First-principles data

Ir in Fm-3m, cubic, Ru solute atom at an Ir lattice site, coherent TB on (111), by r2SCAN meta-GGA -> Bader charge of Ru (on the site nearest the fault plane) 0.36 e, distance from Ru to its nearest atom (on the site nearest the fault plane) 2.71 Å, Bader charge of Ru (far from the fault) 0.38 e, distance from Ru to its nearest atom (far from the fault) 2.707 Å, relaxation volume (far from the fault) -0.7 Å³